In<sub>27</sub>SbP<sub>26</sub> (F-43m) by r²SCAN+rVV10 -> ρ 4.80 g cm⁻³, decomposition energy (negative if stable) 7 meV/atom, cohesive energy 3.42 eV per atom